First-principles data

Calculations on Bi₂Al₄O₉ [Pbam] with HSE06 yield a calculated minimum direct band gap of 4.07 eV and a calculated electronic band gap Eg with SOC included of 3.90 eV. Calculations on Cu₂ZnGeTeSe₃ [Cm] with HSE06 yield a calculated minimum direct band gap of 0.66 eV and a calculated electronic band gap Eg with SOC included of 0.57 eV. With HSE06, we obtain for Ba3RuO6 [P21/c] a calculated minimum direct band gap of 1.36 eV. With r²SCAN+rVV10, we obtain for SrIn₂P₂ [P6₃/mmc] a calculated minimum direct band gap of 0.79 eV.